First-principles data

Within r²SCAN-D4/SMD//B3LYP-D4, cleavage of the Si–O bond by the oxygen atom of NH₂OH in a Si(OSiH₃)F₂-OSiH₃ cluster representing SiO₂ in water (3 additional explicit water molecules, 1 M etchant, associative mechanism) (remark: this method missed its lab check) is found to have a Gibbs energy of the third intermediate relative to the separated reactants (adduct, 25 °C) of 37.5 kJ/mol, a Gibbs energy of the fourth intermediate relative to the separated reactants (adduct, 25 °C) of 36.0 kJ/mol, a Gibbs energy of the fourth transition state relative to the separated reactants (Si-O breaks, 25 °C) of 39.8 kJ/mol and a Gibbs energy of the product complex relative to the separated reactants (25 °C) of 11.2 kJ/mol. Within r²SCAN-D4/SMD//B3LYP-D4, the scission of the Si-N bond of Si(NH₂)F₂-N(SiH₃)₂ (a Si3N4 model cluster) by OH⁻ in aqueous solution (3 additional explicit water molecules, 1 M etchant, associative mechanism) (remark: this method missed its lab check) is found to have a Gibbs energy of the third intermediate relative to the separated reactants (adduct, 25 °C) of -59.0 kJ/mol, a Gibbs energy of the fourth intermediate relative to the separated reactants (adduct, 25 °C) of -4.0 kJ/mol, a Gibbs energy of the fifth transition state relative to the separated reactants (Si-N breaks, 25 °C) of -2.1 kJ/mol and a Gibbs energy of the product complex relative to the separated reactants (25 °C) of -74.6 kJ/mol. Within DLPNO-CCSD(T)/CBS//B3LYP-D4 plus ωB97M-V/SMD solvation, Si–N bond cleavage by F⁻ in the silicon nitride cluster model Si(OH)₃-NH₂ in aqueous solution (3 additional explicit water molecules, 1 M etchant, associative mechanism) (remark: this method missed its lab check) is found to have a Gibbs energy of the third intermediate relative to the separated reactants (adduct, 25 °C) of 9.4 kJ/mol, a Gibbs energy of the fourth transition state relative to the separated reactants (Si-N breaks, 25 °C) of 15.7 kJ/mol and a Gibbs energy of the product complex relative to the separated reactants (25 °C) of -21.4 kJ/mol. the aqueous cleavage of the Si-O bond of Si(OH)F2-OSiH3 (a cluster model of SiO2) by H2F3⁻ (3 further explicit waters, etchant at 1 mol/L, associative path) was studied in ωB97M-V/SMD//B3LYP-D4 (remark: this method missed its lab check), where its Gibbs energy of the third intermediate relative to the separated reactants (adduct, 25 °C) equals -29.5 kJ/mol, its Gibbs energy of the fourth intermediate relative to the separated reactants (adduct, 25 °C) equals -27.4 kJ/mol, its Gibbs energy of the fifth transition state relative to the separated reactants (Si-O breaks and H transfer, 25 °C) equals -2.2 kJ/mol and its Gibbs energy of the product complex relative to the separated reactants (25 °C) equals -53.0 kJ/mol. Within ωB97M-V/SMD//B3LYP-D4, Si-N bond scission by aqueous H₃PO₄ in SiF₃-NHSiH₃ (a model cluster for Si3N4) (3 additional explicit water molecules, 1 M etchant, associative mechanism) (remark: this method missed its lab check) is found to have a Gibbs energy of the third intermediate relative to the separated reactants (adduct, 25 °C) of -35.3 kJ/mol, a Gibbs energy of the fourth transition state relative to the separated reactants (Si-N breaks and 3 H transfers, 25 °C) of 8.6 kJ/mol and a Gibbs energy of the product complex relative to the separated reactants (25 °C) of -44.5 kJ/mol. the scission of the Si-N bond of Si(NH₂)₂F-NHSiH₃ (a Si3N4 model cluster) by HF₂⁻ in aqueous solution (4 additional explicit water molecules, 1 M etchant, associative mechanism) was studied in PBE0-D3(BJ)/SMD//B3LYP-D4 (remark: this method missed its lab check), where its Gibbs energy of the third intermediate relative to the separated reactants (adduct, 25 °C) equals -6.7 kJ/mol, its Gibbs energy of the fourth transition state relative to the separated reactants (H transfer, 25 °C) equals 2.6 kJ/mol, its Gibbs energy of the fourth intermediate relative to the separated reactants (adduct, 25 °C) equals -0.5 kJ/mol, its Gibbs energy of the fifth transition state relative to the separated reactants (H transfer, 25 °C) equals 19.6 kJ/mol, its Gibbs energy of the fifth intermediate relative to the separated reactants (adduct, 25 °C) equals 18.6 kJ/mol and its Gibbs energy of the sixth transition state relative to the separated reactants (Si-N breaks, 25 °C) equals 21.7 kJ/mol. Within r²SCAN-D4/SMD//B3LYP-D4, Si-N bond scission by aqueous H₃PO₄ in Si(NH₂)₂F-N(SiH₃)₂ (a model cluster for Si3N4) (3 additional explicit water molecules, 1 M etchant, associative mechanism) (remark: this method missed its lab check) is found to have a Gibbs energy of the third intermediate relative to the separated reactants (adduct, 25 °C) of -63.6 kJ/mol, a Gibbs energy of the fourth intermediate relative to the separated reactants (adduct, 25 °C) of -74.4 kJ/mol, a Gibbs energy of the fifth transition state relative to the separated reactants (2 H transfers, 25 °C) of -40.9 kJ/mol, a Gibbs energy of the fifth intermediate relative to the separated reactants (adduct, 25 °C) of -65.2 kJ/mol, a Gibbs energy of the sixth transition state relative to the separated reactants (Si-N breaks, 25 °C) of -51.2 kJ/mol and a Gibbs energy of the product complex relative to the separated reactants (25 °C) of -89.6 kJ/mol. OH⁻-induced splitting of GeCl₃-OGeH₃ (GeO₂ model cluster) at its Ge–O bond under aqueous conditions (3 additional explicit water molecules, 1 M etchant, associative mechanism) was studied in PBE0-D3(BJ)/SMD//B3LYP-D4 (remark: this method missed its lab check), where its Gibbs energy of the third intermediate relative to the separated reactants (adduct, 25 °C) equals -36.8 kJ/mol, its Gibbs energy of the fourth transition state relative to the separated reactants (Ge-O breaks, 25 °C) equals -25.5 kJ/mol and its Gibbs energy of the product complex relative to the separated reactants (25 °C) equals -52.0 kJ/mol. nucleophilic cleavage of the Si–O bond in Si(OH)F₂-OH by aqueous F⁻ (3 additional explicit water molecules, 1 M etchant, associative mechanism) was studied in ωB97M-V/SMD//B3LYP-D4 (remark: this method missed its lab check), where its Gibbs energy of the third intermediate relative to the separated reactants (adduct, 25 °C) equals 20.1 kJ/mol and its Gibbs energy of the fourth transition state relative to the separated reactants (Si-O breaks, 25 °C) equals 22.8 kJ/mol. Within ωB97M-V/C-PCM//B3LYP-D4, HF₂⁻-induced splitting of In(OH)₂(H₂O)-AsH₂ (InAs model cluster) at its In–As bond under aqueous conditions (with 3 extra explicit water molecules and 1 M etchant, route where the new group first attaches to the metal) (remark: this method missed its lab check; includes the metal's uptake of water; the metal may hold too few waters) is found to have a Gibbs energy of the third intermediate relative to the separated reactants (with the bond whole and a new group other than water on the metal, 25 °C) of 21.5 kJ/mol, a Gibbs energy of the fourth transition state relative to the separated reactants (In-As breaks, 25 °C) of 15.5 kJ/mol and a Gibbs energy of the product complex relative to the separated reactants (25 °C) of -3.0 kJ/mol. Within ωB97M-V/SMD//B3LYP-D4, NH₃-mediated Si–O bond scission in the SiO₂ model cluster Si(OSiH₃)₂F-OSiH₃ in water (3 additional explicit water molecules, 1 M etchant, associative mechanism) (remark: this method missed its lab check) is found to have a Gibbs energy of the third intermediate relative to the separated reactants (adduct, 25 °C) of 65.3 kJ/mol, a Gibbs energy of the fourth intermediate relative to the separated reactants (adduct, 25 °C) of 65.1 kJ/mol and a Gibbs energy of the product complex relative to the separated reactants (25 °C) of 35.5 kJ/mol. the aqueous cleavage of the Si-N bond of SiF3-NHSi(OH)3 (a cluster model of silicon nitride) by HF with H3O⁺ (3 further explicit waters, etchant at 1 mol/L, its parts already together, associative path) was studied in ωB97M-V/SMD//B3LYP-D4 (remark: this method missed its lab check), where its Gibbs energy of the third intermediate relative to the separated reactants (adduct, 25 °C) equals -32.5 kJ/mol, its Gibbs energy of the fourth transition state relative to the separated reactants (Si-N breaks and H transfer, 25 °C) equals 6.1 kJ/mol and its Gibbs energy of the product complex relative to the separated reactants (25 °C) equals -50.4 kJ/mol. HF₂⁻-induced splitting of Sc(OH)₂(H₂O)-OSc(OH)₂(H₂O) (Sc₂O₃ model cluster) at its Sc–O bond under aqueous conditions (with 3 extra explicit water molecules and 1 M etchant, route where the new group first attaches to the metal) was studied in PBE0-D3(BJ)/SMD//B3LYP-D4 (remark: this method missed its lab check; includes the metal's uptake of water; the metal may hold too few waters; forms with a further bridge, which can be much lower, were left out), where its Gibbs energy of the third intermediate relative to the separated reactants (with the bond whole and a new group other than water on the metal, 25 °C) equals -88.0 kJ/mol, its Gibbs energy of the fourth transition state relative to the separated reactants (Sc-O breaks, 25 °C) equals -69.3 kJ/mol and its Gibbs energy of the product complex relative to the separated reactants (25 °C) equals -78.0 kJ/mol. the breaking of the Si–N linkage by the HF₂⁻ ion in water for hydrogen-rich nitride or polysilazane modeled as the SiH(NH₂)₂-NHSiH₃ cluster (3 additional explicit water molecules, 1 M etchant, associative mechanism) was studied in ωB97M-V/C-PCM//B3LYP-D4 (remark: this method missed its lab check), where its Gibbs energy of the third intermediate relative to the separated reactants (adduct, 25 °C) equals 29.4 kJ/mol, its Gibbs energy of the fourth transition state relative to the separated reactants (Si-N breaks, 25 °C) equals 42.3 kJ/mol and its Gibbs energy of the product complex relative to the separated reactants (25 °C) equals -40.6 kJ/mol. H₃PO₄-assisted hydrolysis of the Si–N bond in the silicon nitride cluster model Si(NHSiH₃)₂(OH)-NHSiH₃ in aqueous solution (3 additional explicit water molecules, 1 M etchant, associative mechanism) was studied in ωB97M-V/SMD//B3LYP-D4 (remark: this method missed its lab check), where its Gibbs energy of the third intermediate relative to the separated reactants (adduct, 25 °C) equals 29.0 kJ/mol, its Gibbs energy of the fourth transition state relative to the separated reactants (2 H transfers, 25 °C) equals 31.2 kJ/mol, its Gibbs energy of the fourth intermediate relative to the separated reactants (adduct, 25 °C) equals 17.5 kJ/mol, its Gibbs energy of the fifth intermediate relative to the separated reactants (adduct, 25 °C) equals 7.7 kJ/mol, its Gibbs energy of the sixth transition state relative to the separated reactants (Si-N breaks, 25 °C) equals 25.3 kJ/mol and its Gibbs energy of the product complex relative to the separated reactants (25 °C) equals -16.0 kJ/mol. Si-N bond scission by aqueous H₃PO₄ in Si(NH₂)₂F-NHSiH₃ (a model cluster for Si3N4) (2 additional explicit water molecules, 1 M etchant, associative mechanism) was studied in ωB97M-V/SMD//B3LYP-D4 (remark: this method missed its lab check), where its Gibbs energy of the third intermediate relative to the separated reactants (adduct, 25 °C) equals -63.7 kJ/mol, its Gibbs energy of the fourth intermediate relative to the separated reactants (adduct, 25 °C) equals -62.7 kJ/mol, its Gibbs energy of the fifth intermediate relative to the separated reactants (adduct, 25 °C) equals -88.8 kJ/mol, its Gibbs energy of the sixth transition state relative to the separated reactants (Si-N breaks, 25 °C) equals -69.9 kJ/mol and its Gibbs energy of the product complex relative to the separated reactants (25 °C) equals -86.2 kJ/mol. Within ωB97M-V/C-PCM//B3LYP-D4, the aqueous cleavage of the Si-O bond of SiH-O at a corner of the cage Si4O6, whose other corners bear H (a cluster model of hydrogen silsesquioxane) by water (helped by H3PO4) (3 further explicit waters, etchant at 1 mol/L, associative path) (remark: this method missed its lab check) is found to have a Gibbs energy of the third intermediate relative to the separated reactants (adduct, 25 °C) of 45.0 kJ/mol, a Gibbs energy of the fourth transition state relative to the separated reactants (Si-O breaks and 3 H transfers, 25 °C) of 55.6 kJ/mol and a Gibbs energy of the product complex relative to the separated reactants (25 °C) of -51.9 kJ/mol. the aqueous cleavage of the Si-N bond of Si(NH2)3-N(CH3)SiH3 (a cluster model of SiCN) by acid hydrolysis with H3O⁺ (3 further explicit waters, etchant at 1 mol/L, associative path) was studied in r²SCAN-D4/SMD//B3LYP-D4 (remark: this method missed its lab check), where its Gibbs energy of the third intermediate relative to the separated reactants (adduct, 25 °C) equals -82.6 kJ/mol, its Gibbs energy of the fourth transition state relative to the separated reactants (Si-O forms and 2 H transfers, 25 °C) equals -21.9 kJ/mol, its Gibbs energy of the fourth intermediate relative to the separated reactants (adduct, 25 °C) equals -92.9 kJ/mol, its Gibbs energy of the fifth intermediate relative to the separated reactants (adduct, 25 °C) equals -67.9 kJ/mol, its Gibbs energy of the sixth transition state relative to the separated reactants (H transfer, 25 °C) equals -68.1 kJ/mol and its Gibbs energy of the sixth intermediate relative to the separated reactants (adduct, 25 °C) equals -69.9 kJ/mol. Within LC-ωPBE-D3(BJ)/SMD//B3LYP-D4, HF₂⁻-induced splitting of Hf(OH)₃-OHf(OH)₃ (HfO₂ model cluster) at its Hf–O bond under aqueous conditions (with 2 extra explicit water molecules and 1 M etchant, route where the new group first attaches to the metal) (remark: this method missed its lab check; includes the metal's uptake of water; the metal may hold too few waters; forms with a further bridge, which can be much lower, were left out) is found to have a Gibbs energy of the third intermediate relative to the separated reactants (with the bond whole and a new group other than water on the metal, 25 °C) of -170.8 kJ/mol, a Gibbs energy of the fourth transition state relative to the separated reactants (Hf-O breaks, 25 °C) of -106.5 kJ/mol and a Gibbs energy of the product complex relative to the separated reactants (25 °C) of -122.5 kJ/mol. Within r²SCAN-D4/SMD//B3LYP-D4, the scission of the Si-N bond of Si(NH₂)F₂-N(SiH₃)₂ (a Si3N4 model cluster) by HF₂⁻ in aqueous solution (3 additional explicit water molecules, 1 M etchant, associative mechanism) (remark: this method missed its lab check) is found to have a Gibbs energy of the third intermediate relative to the separated reactants (adduct, 25 °C) of -47.7 kJ/mol, a Gibbs energy of the fourth transition state relative to the separated reactants (H transfer, 25 °C) of -15.3 kJ/mol, a Gibbs energy of the fourth intermediate relative to the separated reactants (adduct, 25 °C) of -51.6 kJ/mol, a Gibbs energy of the fifth transition state relative to the separated reactants (2 H transfers, 25 °C) of -27.0 kJ/mol, a Gibbs energy of the fifth intermediate relative to the separated reactants (adduct, 25 °C) of -46.4 kJ/mol and a Gibbs energy of the sixth transition state relative to the separated reactants (Si-N breaks, 25 °C) of -32.5 kJ/mol. aqueous Si-O scission with F⁻ as the etching species (Si(OSiH₃)₂F-OSiH₃ cluster for SiO₂) (3 additional explicit water molecules, 1 M etchant, associative mechanism) was studied in PBE0-D3(BJ)/SMD//B3LYP-D4 (remark: this method missed its lab check), where its Gibbs energy of the third intermediate relative to the separated reactants (adduct, 25 °C) equals 67.1 kJ/mol, its Gibbs energy of the fourth transition state relative to the separated reactants (Si-O breaks, 25 °C) equals 70.1 kJ/mol and its Gibbs energy of the product complex relative to the separated reactants (25 °C) equals 23.4 kJ/mol. Within ωB97M-V/SMD//B3LYP-D4, Si-N bond scission by aqueous NH₃ in Si(OH)₃-NHSiH₃ (a model cluster for Si3N4) (3 additional explicit water molecules, 1 M etchant, associative mechanism) (remark: this method missed its lab check) is found to have a Gibbs energy of the third intermediate relative to the separated reactants (adduct, 25 °C) of 48.4 kJ/mol, a Gibbs energy of the fourth transition state relative to the separated reactants (Si-N breaks, 25 °C) of 69.1 kJ/mol and a Gibbs energy of the product complex relative to the separated reactants (25 °C) of 35.1 kJ/mol. hydrolysis of the Si–Sn bond in the SiGeSn cluster model Si(OH)₃-SnH₃ by H2O in aqueous solution (model with 3 extra explicit waters, reacting associatively in pure water) was studied in ωB97M-V/C-PCM//B3LYP-D4 (remark: this method missed its lab check), where its Gibbs energy of the third intermediate relative to the separated reactants (with the bond broken and a new group on the center, 25 °C) equals 52.7 kJ/mol, its Gibbs energy of the fourth transition state relative to the separated reactants (Si-O breaks and H transfer, 25 °C) equals 59.8 kJ/mol, its Gibbs energy of the fourth intermediate relative to the separated reactants (with the bond broken and a new group on the center, 25 °C) equals 24.8 kJ/mol, its Gibbs energy of the fifth transition state relative to the separated reactants (H transfer, 25 °C) equals 20.8 kJ/mol and its Gibbs energy of the product complex relative to the separated reactants (25 °C) equals -74.5 kJ/mol. the aqueous cleavage of the Si-N bond of Si(NH2)3-NHSiH3 (a cluster model of silicon nitride) by water (helped by H2PO4⁻) (3 further explicit waters, etchant at 1 mol/L, associative path) was studied in ωB97M-V/C-PCM//B3LYP-D4 (remark: this method missed its lab check), where its Gibbs energy of the third intermediate relative to the separated reactants (adduct, 25 °C) equals 6.1 kJ/mol, its Gibbs energy of the fourth transition state relative to the separated reactants (Si-N breaks, 25 °C) equals 13.5 kJ/mol and its Gibbs energy of the product complex relative to the separated reactants (25 °C) equals -1.2 kJ/mol.